Computed values

1. unsupported w-AlN(10-10) film (P6_3mc, 8 cation layers), zero adsorbate coverage: r²SCAN+rVV10 (remark: not checked against measurements) ⟨M–N⟩ bond length of 3-coordinated surface N atoms 1.80 Å, ⟨q_Bader⟩ of surface N_3c -2.33 e, ⟨M–N⟩ bond length of 4-coordinated surface N atoms 1.88 Å, ⟨q_Bader⟩ of surface N_4c -2.43 e
2. unsupported w-GaN(0001) film (P6_3mc, 3 cation layers), bare, faces named by its polarization as cut: r²SCAN+rVV10 (remark: not checked against measurements; the film left that phase as it relaxed, and what it became depends on the search) mean cation–N bond length for 3-coordinate N on the negatively polarized surface 1.84 Å, avg. N Bader charge (bound to 3 cations, negative polar face) -1.63 e